Compound & Space group & Case & Functional & Remark & Result & experiment \\
\hline
ordered Sr$_{2}$AsCl$_{0.5}$Br$_{0.5}$ & P2/m, No. 10 & (100) in-plane biaxial strain of +2%, no out-of-plane cell relaxation & HISS & - & theoretical minimum direct energy gap 2.230 eV & - \\
iridium monoboride (IrB) & P4/nmm, No. 129 & - & r2SCAN meta-GGA & - & cell length a 2.860 angstrom; cell length c 5.223 angstrom; volumetric mass density 15.78 g/cm^3; mean nearest-neighbour (NN) spacing 2.074 angstrom & - \\
Cd$_{3}$Zn$_{4}$S$_{6}$Se & R3m, No. 160 & - & DFT (PBEsol) & doubtful & static relative permittivity 10 & - \\
3R-molybdenum(IV) selenide & R3m, No. 160 & [11$\bar{2}$0] axis strained uniaxially by +0.75% & PET-OMAD-S+D3(BJ) (machine-learned potential) & - & E(ε) − E(0) 0.486 meV/atom; axial stress under uniaxial loading (tensile positive) 1.183 GPa & - \\
half-Heusler LiCdP & - & - & DD-r²SCANH & - & theoretical minimum direct energy gap 1.510 eV & band gap = 1.3 eV (half-Heusler) \\
CaCdAsH & P6$_{3}$mc, No. 186 & - & SevenNet-0 (machine-learned potential) & - & Voigt–Reuss–Hill shear modulus 20.63 GPa; VRH-averaged elastic modulus E 53.24 GPa; C$_{11}$ 73.91 GPa; C$_{12}$ 32.43 GPa; C$_{13}$ 27.45 GPa; C$_{33}$ 60.64 GPa & - \\
AgLi$_{2}$AsS$_{4}$ & I$\bar{4}$2m, No. 121 & - & r2SCAN meta-GGA & - & theoretical minimum direct energy gap 2.146 eV & - \\
CuSiAsTe & R3m, No. 160 & - & HSE12+SOC & - & atomic volume 23 A^3/atom & - \\